Simulation summary

orthorhombic Ba2Se3 in Cmc2_1, neutral vacant Ba site, 30-atom simulation cell, Se-rich chemical potentials by r²SCAN+D3(BJ)+SOC (remark: doubtful: it includes the strain energy of another functional's geometry) → formation energy E_f 0.51 eV
CuAuBa2, thin film exposing the (11-20) face, approximately 9 Å thick, with Li on the outermost Au sites by HSE06 → calculated electronic band gap 0.00 eV